- MgY₂O₄ (No. 63): PBEsol+U CBM effective mass 0.95 m0
- FrBr₂ (No. 12): hybrid DFT (HSE06) lowest zone-centre optic mode frequency (negative when imaginary) 13.57 1/cm